Calculated properties

DD-PBE0 on HSE06 geometries predicts that niobium at a substitutional site (Nb_Si) in Si-I (charge 0, spin 1/2, about D2d symmetry, nucleus: Si with 4 Si at 2.35 to 2.36 Å, 3.84 Å from the atom with the most spin, mean of 4 alike) (remark: the isotropic part lacks core polarization) has an isotropic ²⁹Si hyperfine coupling a of -1.23 MHz and an axial ²⁹Si hyperfine coupling b (A∥ = a + 2b) of 0.21 MHz.

r2SCAN+rVV10 predicts that the reaction GeH2* → GeH* + H* (decomposition of an adsorbed fragment; the group's H moves to a surface Si atom that is two bonds from its site) bridging the two atoms of one dimer (Si and Si) on otherwise clean Si₀.₅Ge₀.₅(001)-(2×1) coherently strained to Si (−2.0% strain) (2.36 nm² slab cell) (remark: not checked against measurements; one random arrangement of the alloy) has a reaction energy of -0.17 eV and a reaction energy (to the product, at the best site found) of -0.35 eV.